First-principles data

oxygen on a monolayer of W on Mo on W(110) at +1% strain; RPA (VASP, free layers: 2, k points: 12, layers: 4); O adsorption energy from 1/2 to 1 ML -3.68 eV
chemisorbed oxygen on two monolayers of Pd on Pt(111) at +2.2% strain; HSE06 (VASP); O adsorption energy from 1/2 to 1 ML 0.62 eV
O_ads on Ag(111) covered with one monolayer of Al (strain = +3%); HSE06 (our DFT code, free layers: 3, k points: 16, layers: 6); O adsorption energy from 1/2 to 1 ML -5.53 eV
oxygen adlayer on a Hf(0001) slab strained by +0.7%; the mean of r²SCAN and BEEF-vdW; O adsorption energy from 1/2 to 1 ML -5.35 eV; energy of swapping the top two layers under oxygen 0.00 eV/atom